With HSE06 hybrid DFT, we obtain for Mg2Si2SbP3 (C2) a calculated electronic band gap of 1.61 eV.

With r2SCAN+U+rVV10, we obtain for V$_3$BaO$_8$ (P2$_1$/m) a calculated electronic band gap of 1.69 eV.

Calculations on V$_2$CaO$_4$ (Pnma) with r2SCAN+rVV10 yield a calculated electronic band gap of 0.56 eV. Measurements on V2CaO4 (Pnma) find an optical gap of 0.07 eV (onset of optical conductivity, optical conductivity from reflectivity).

Calculations on Cs2KAsBr6 (Fm-3m, No. 225) with r2SCAN meta-GGA yield a calculated electronic band gap of 3.17 eV.

With HSE06 hybrid DFT, we obtain for LiNbO3-type ULiO$_3$ a calculated electronic band gap of 3.72 eV.

With HSE06 hybrid DFT, we obtain for As4S (Pmma) a calculated electronic band gap of 0.85 eV.

With HSE06 hybrid DFT, we obtain for PaTl$_3$F$_8$ (Pm$\bar{3}$m) a calculated electronic band gap of 4.42 eV.

Calculations on SnCs$_2$O$_2$ (P$\bar{1}$) with DD-r2SCANH with spin-orbit coupling yield a calculated electronic band gap of 3.31 eV.